Calculated properties

La-doped orthorhombic Pbcn HfO2 with 6.25% of cation sites doped and charge-compensating O vacancies on 1.56% of O sites, film constrained in plane to the (001) net of the polar phase, biaxially strained by -1%, own lowest-energy orientation, alloy modeled by one Hf30La2O63 SQS by r²SCAN+rVV10 (remark: not checked against measurements) => shortest axis of the pseudocubic unit cell 4.993 Å, intermediate edge length of the pseudocubic cell 5.211 Å, longest pseudocubic lattice parameter 5.624 Å
Eu-doped monoclinic Hf0.5Zr0.5O2 (P21/c) with Eu on 12.5% of cation sites and charge-compensating vacancies on 3.12% of O sites, zero stress, one Hf14Zr14Eu4O62 special quasirandom structure (SQS) by HSE (remark: not checked against measurements) => shortest axis of the pseudocubic unit cell 5.192 Å, intermediate edge length of the pseudocubic cell 5.225 Å, longest pseudocubic lattice parameter 5.346 Å
Sr/Nb co-doped orthorhombic Pbcn Hf0.5Zr0.5O2 with 6.25% Sr and 12.5% Nb on the cation sites, zero stress, one Hf13Zr13Nb4Sr2O64 special quasirandom structure (SQS) by GGA-PBEsol (remark: not checked against measurements) => shortest axis of the pseudocubic unit cell 4.996 Å, intermediate edge length of the pseudocubic cell 5.168 Å, longest pseudocubic lattice parameter 5.571 Å
Ba-doped polar orthorhombic Hf0.5Zr0.5O2 (Pca2₁) with Ba on 6.25% of cation sites and charge-compensating vacancies on 3.12% of O sites, film constrained in plane to the (111) net of the polar phase, biaxially strained by -2%, own lowest-energy orientation, alloy modeled by one Hf15Zr15Ba2O62 SQS by GGA-PBEsol (remark: not checked against measurements) => shortest axis of the pseudocubic unit cell 5.001 Å, intermediate edge length of the pseudocubic cell 5.085 Å, longest pseudocubic lattice parameter 5.248 Å
orthorhombic antipolar HfO2 (space group No. 61, Pbca) containing magnesium on 3.12% and niobium on 6.25% of its cation sites, zero stress, one Hf29Nb2MgO64 special quasirandom structure (SQS) by r²SCAN (remark: not checked against measurements) => shortest axis of the pseudocubic unit cell 4.993 Å, intermediate edge length of the pseudocubic cell 5.054 Å, longest pseudocubic lattice parameter 5.219 Å
Ba-doped polar orthorhombic Hf0.5Zr0.5O2 (Pca2₁) with Ba on 3.12% of cation sites and charge-compensating vacancies on 1.56% of O sites, film constrained in plane to the (111) net of the polar phase, biaxially strained by -1%, own lowest-energy orientation, alloy modeled by one Zr16Hf15BaO63 SQS by r²SCAN (remark: not checked against measurements) => shortest axis of the pseudocubic unit cell 5.038 Å, intermediate edge length of the pseudocubic cell 5.086 Å, longest pseudocubic lattice parameter 5.262 Å
antipolar o-Hf0.5Zr0.5O2 (Pbca) with 6.25% Eu cation substitution compensated by 1.56% vacancies on the O sublattice, zero stress, one Hf15Zr15Eu2O63 special quasirandom structure (SQS) by r²SCAN (remark: not checked against measurements) => shortest axis of the pseudocubic unit cell 5.048 Å, intermediate edge length of the pseudocubic cell 5.114 Å, longest pseudocubic lattice parameter 5.269 Å
orthorhombic antipolar polymorph of ZrO2 with Pbca symmetry, film constrained in plane to the (101) net of the polar phase, biaxially strained by 0%, in its own energetically favored orientation by r²SCAN (remark: not checked against measurements) => shortest axis of the pseudocubic unit cell 5.072 Å, intermediate edge length of the pseudocubic cell 5.096 Å, longest pseudocubic lattice parameter 5.265 Å
non-polar orthorhombic (Pbcn) HfO2 with Ti on 6.25% of the cation sites, clamped to the polar phase's (001) plane at 0% biaxial strain, in its own lowest orientation, one quasi-random Hf30Ti2O64 cell by r²SCAN (remark: not checked against measurements) => shortest axis of the pseudocubic unit cell 5.011 Å, intermediate edge length of the pseudocubic cell 5.242 Å, longest pseudocubic lattice parameter 5.617 Å
antipolar o-ZrO2 (Pbca) with 18.8% Pr cation substitution compensated by 4.69% vacancies on the O sublattice, zero stress, one Zr26Pr6O61 special quasirandom structure (SQS) by r²SCAN+rVV10 (remark: not checked against measurements) => shortest axis of the pseudocubic unit cell 5.166 Å, intermediate edge length of the pseudocubic cell 5.185 Å, longest pseudocubic lattice parameter 5.279 Å